r2SCAN gives an O atom (bonded to 1 In and 2 Ga; 3.38 Å from the defect) at an O vacancy (charge +2; the missing O was bonded to 2 In, 1 Ga and 1 Zn; nearest metals Ga at 2.1 Å, In at 2.3 Å, Zn at 2.5 Å, In at 2.7 Å and Ga at 3.6 Å) in amorphous indium gallium zinc oxide with an atomic ratio of In:Ga:Zn = 1:3:2 (remark: such values missed their lab check; a learned potential made the glass; includes a lasting rearrangement of the glass) a quadrupole coupling C_Q of ¹⁷O of 4.35 MHz and a field-gradient asymmetry η of 0.27.
scalar-relativistic r2SCAN predicts that an isolated neutral B–Ni atom pair (lowest electronic state found, classical scattering by the repulsive part of the potential, Ni striking B at rest, by laboratory energy) (remark: not checked against measurements) has a nuclear stopping cross section (at 643 eV) of 289 eV Å², a nuclear stopping cross section (at 1929 eV) of 503 eV Å², a nuclear stopping cross section (at 6430 eV) of 750 eV Å² and a nuclear stopping cross section (at 19289 eV) of 911 eV Å².
PBEsol + Boltzmann transport gives P-3m1 Pt2Al3(01-12) with one adsorbed C atom per cell (151 Å² surface cell) (remark: the same calculation in r2SCAN missed its lab check on pure metals) a diffuseness 1 - p of electron scattering (share of drift momentum lost, 0 if specular) of 0.854, an added resistivity times thickness per surface of a thick film (averaged over current directions) of 24.41 μΩ cm nm, an added resistivity times thickness per surface of a thick film (current along [2-1-10]) of 20.36 μΩ cm nm, an added resistivity times thickness per surface of a thick film (current along [01-1-1]) of 28.42 μΩ cm nm, a diffuse-scattering cross-section per defect of 51.1 Å² and a rise in resistivity times thickness over the clean surface's, scaled to one defect per nm² of 14.59 μΩ cm nm.
ωB97X-D3(BJ) predicts that gaseous CoF(CO)3⁻ (doublet, anion of: tricarbonylfluorocobalt) has a zero-point energy of 0.664 eV, a lowest harmonic wavenumber of 52 cm-1 and a highest harmonic wavenumber of 2095 cm-1.
RPBE + defect scattering theory predicts that substitutional I in Al (Fm-3m, #225) has a residual resistivity in the dilute limit of 3.17 μΩ cm per at.%.
HSE06-D3(BJ)//r2SCAN+rVV10 predicts that the reaction O-H* + SnMe4 → O-SnMe3* + CH4 (first ligand exchange) on hydroxylated β-Ga₂O₃(010) with a terminal-OH coverage of 5.8 per nm² and a bridging-OH coverage of 5.8 per nm² (1.37 nm² cell) (remark: r2SCAN+rVV10 missed its lab check on barriers) has an activation barrier (from the adsorbed state) of 1.47 eV, a transition-state energy (relative to the separated reactants) of 0.83 eV, a reverse barrier (from the adsorbed products) of 2.08 eV and an overall barrier (largest rise from any state to a later one, desorption included) of 1.47 eV.
r2SCAN+rVV10 predicts that H2 adsorbed on methylated amorphous SiO2 (a model of SiOCH), with 2.8 Si-CH3 and 1.4 OH per nm², carrying the product of O-H* + Ru(EtCp)2 → O-Ru(EtCp)* + EtCpH (1.45 nm² cell) (remark: not checked against measurements; one patch of a glass that a learned potential made; the precursor's own reaction is doubtful; the slab may have a lower form) has a molecular adsorption energy (negative if bound) of -0.53 eV.
LAK predicts that LiPtAl₂ (Fm-3m, #225) (r2SCAN structure) has a product ρλ of resistivity and mean free path (constant mean free path) of 10.7 ×10⁻¹⁶ Ω m².